According to HISS, interstitial C near the SiO₂/4H-SiC interfaces on both polar faces (4.5 Å into the amorphous SiO2 from interface 2, the C face, (000-1), of 4H-SiC against SiO2, bonded to 1 O + 1 Si at charge +2, bonded to 1 O + 2 Si at charge -2, Fermi level at the VBM of 4H-SiC, against graphite) (remark: one site in one model; includes a wider rearrangement of the stack; not checked against measurements) has an E_f (q = +1) of 3.89 eV and an E_f (q = 0) of 4.56 eV.
According to ωB97X-D3(BJ), the reactant complex of the gas-phase protolysis Ir(MeCp)(cod) + CH3OH → Ir(CH3O)(cod) + MeCpH (singlet; MeCpH: 1-methylcyclopentadiene, cod: 1,5-cyclooctadiene) has a r(H–C) for the bond made in the reaction of 2.63 Å and a H–C Mayer BO (bond made in the reaction) of 0.02.
According to r²SCAN+rVV10, the band of the O-H stretch of weakly hydrogen-bonded OH bonded to Si (the lower in wavenumber of 2 such; one mode per cell) at the reacting site after the step O-H* + HfBr4 → O-HfBr3* + HBr on (101)-oriented alpha-cristobalite SiO₂ with 4.9 Q3 Si-OH surface sites per nm² (lateral cell size 1.6 nm²) (remark: the product may have lower forms) has a mean internuclear distance r of the bonds taking part in the stretch of 0.969 Å, a bond-parallel Cartesian force constant k∥ between the two bonded atoms of 45.1 eV/Å² and a hydrogen-bonding distance r(H···Br) of 2.40 Å.
At the DFT-PBEsol level, wurtzite GaN with Be on 16.7% of the cation sites and Ti on 16.7% of the cation sites (stress-free, one quasi-random Ga32Be8Ti8N48 cell) (remark: not checked against measurements) shows an electromechanical coupling factor kt² of 3.9 %.
According to r²SCAN+rVV10, the removal of one surface atom as IrCl3(g) on Ir(111), with a quarter layer of O in fcc hollows (2×2), after adsorbing 11.8 Cl per nm² (1.02 nm² cell) (remark: not checked against measurements; a rebuilt layer, which a real surface needn't reach; an upper bound; r2SCAN+rVV10's magnetism here may be an artefact) has an energy of removal at the most favourable site found, using surface ligands where any are needed of 3.97 eV.
At the transition-state theory on r²SCAN+rVV10 level, the reaction Si-O + H2O → Si-OH + H-O of one molecule with one Si-O bond in vitreous Y₂Si₂O₇ (attack on the Si of one SiO4 unit, at a 1.7 Å bond selected for a low-lying product, leaving O shared by 2 Si and 1 Y at 128° and 139° to that bond) (remark: not checked against measurements; a learned potential made the glass; other bonds change too; may be several orders of magnitude too high; the search is unsure in glasses with a metal; the highest of 3 saddles; the H passes by way of another atom; rough, as the saddle's unstable mode wasn't resolved; no tunnelling or back reaction) shows a log10 of the reaction rate per bond in s⁻¹ at 25 °C, in equilibrium with the gas at 1 bar of -16.6.
At the HSE06 (relaxed in HSE06) level, an O vacancy holding one H in amorphous In-Ga-Zn oxide (In:Ga:Zn = 5:1:6) (18 sampled sites that can trap electrons, Fermi level at the conduction band minimum) (remark: a learned potential made the glass; not checked against measurements) shows a percentage of sites whose stable charge state is +1 of 100 %.
At the HSE06 (partly with r²SCAN force constants) + T-matrix and Boltzmann transport level, a lanthanum dopant on a boron site (La(B)) in c-BP (neutral, La relaxed off-center, defect concentration 1 × 10²⁰ cm⁻³) (remark: the same calculation in r2SCAN missed its lab check; from a small supercell, whose images affect the defect strongly; rough, as an atom is too loosely held to be harmonic; the force constants are rough) shows a lattice thermal conductivity κL at 300 K in the mass-only approximation for defect scattering of 142 W/(m·K) and a LTC at 300 K with the defect modelled solely by changes in interatomic force constants of 133 W/(m·K).
According to LC-ωPBE-D3(BJ)/SMD//B3LYP-D4, the aqueous cleavage of the Hf-O bond of Hf(OH)3-OZr(OH)3 (a cluster model of doped or mixed HfO2) by acid hydrolysis with H3O⁺ (3 extra explicit H2O, [etchant] = 1 M, hydrolysis pathway) (remark: this method missed its lab check; the metal has fewer neighbors than in many solids, so may react far more easily than its film; the metal may hold too few waters; ωB97M-V's barriers on metals are below measured ones; forms with a further bridge, which can be much lower, were left out) has a Gibbs free energy barrier at 25 °C (largest rise from the reactants or any preceding minimum) of 60.2 kJ/mol and a decadic logarithm of the Eyring–Polanyi rate per bond in s⁻¹ at 25 °C with etchant at 1 mol dm⁻³ of 2.2.
At the PBE0-D3(BJ)//ωB97X-D3(BJ) level, the gas-phase ion-pair formation e⁻ + MnOBr2 → MnOBr⁺ (rearranged) + Br⁻ + e⁻ (remark: not checked against measurements) shows a thermochemical threshold at 0 K of 8.56 eV.
According to r²SCAN+rVV10, the reaction Si-N + HBr → Si-Br + H-N of one molecule with one Si-N bond in a-SiN:H with 20 at.% H (Si₄₄N₆₂H₂₆ model) (at one 1.74 Å bond picked for a low transition state, with the attacked Si bonded to 4 N, and the leaving N to 1 H and 2 Si at angles of 115° and 124° to the bond, in the product) (remark: the glass is a bond-switching model; the molecule falls apart with no barrier; the attacked bond doesn't fully break) has a Bader charge on the attacked Si atom of 2.96 e, a QTAIM charge of the leaving N atom of -1.71 e, a Bader effective charge of the Br atom originating from the molecule of -0.66 e and an AIM charge on the hydrogen atom being transferred of 0.47 e.
According to HSE06 + transition-state theory with r²SCAN prefactors, V_O defect in amorphous In-Ga-Zn oxide, In/Ga/Zn = 1/1/2 (mean across samples) (remark: a learned potential made the glass; not checked against measurements) has an activation energy for defect diffusion (charge +2, 100–400 °C) of 1.22 eV.